Calculated properties

With r²SCAN, we obtain for cubic Hf3Ni3Sb4 [I-43d] a formation energy of -0.60 eV/atom.
With r²SCAN, we obtain for orthorhombic O12W3Y2 a formation energy of -2.85 eV/atom. When O12W3Y2 (Pbcn) is measured, the formation enthalpy is -4740 kJ/mol.
With r2SCAN+U, we obtain for RhVO4 [Cmm2] a formation energy of -1.76 eV/atom.
With r2SCANh, we obtain for triclinic CI6La3 [P-1] a formation energy of -1.62 eV/atom.
Calculations on monoclinic In4Se3Te7 [Pm] with r2SCAN+rVV10 yield a formation energy of -0.37 eV/atom.
With r²SCAN, we obtain for brookite TiO2 [Pbca] a formation energy of -3.32 eV/atom. As measured, TiO2 (Pbca) has a formation enthalpy of -941.8 kJ/mol (brookite, 298 K).
With r2SCAN+U, we obtain for BaAl2VO6 [Cmc21] a formation energy of -3.07 eV/atom.
With r²SCAN, we obtain for monoclinic Ga6La4O15 [Cm] a formation energy of -2.77 eV/atom.
With r²SCAN, we obtain for monoclinic BeGaHfN3 [Cc] a formation energy of -1.15 eV/atom.
With r²SCAN, we obtain for tetragonal BaBiCs [P4/nmm] a formation energy of -0.89 eV/atom.
Calculations on monoclinic Al4MgTe7 [P2_1] with HSEsol yield a formation energy of -0.58 eV/atom.
With r²SCAN, we obtain for trigonal CuLaSe2 [P3m1] a formation energy of -1.45 eV/atom.
Calculations on NaPd3Ge2 [P6/mmm] with r²SCAN yield a formation energy of -0.45 eV/atom.
Calculations on monoclinic GaGeN3Zn [Cm] with r²SCAN yield a formation energy of -0.41 eV/atom.
Calculations on tetragonal Ge4P16Si5Te4Zn10 [I-4] with r2SCANh yield a formation energy of -0.34 eV/atom.
With r²SCAN, we obtain for tetragonal Co8Pt [I4/mmm] a formation energy of -0.02 eV/atom.